## La2PtIn (Cmcm, No. 63)
r2SCAN meta-GGA results
mean La Bader volume: 24.8 Å3
mean Pt Bader volume: 33.0 Å3
mean In Bader volume: 35.4 Å3